Computed values

compound  space group  system  method  result
MgTe<sub>2</sub>Zn  No. 160  -  r2SCAN  computed widest gap near the Fermi level 1.987 eV; computed gap between filled and empty levels 1.987 eV
AsSiTa  No. 129  (100) facet, 7.0 Å thick film  r2SCAN  computed band gap 0.00 eV
Hf<sub>2</sub>O<sub>8</sub>TiZr  No. 121  neutral V<sub>O</sub> defect (3-fold site), 24-atom supercell, referenced to the pure elements  MACE-MPA-0 (machine-learned potential)  formation energy 5.38 eV
Al<sub>2</sub>AsP  No. 115  Ge<sub>P</sub> defect, substituted fraction x = 1/8  PET-OMat-S (machine-learned potential)  substitution energy 2.02 eV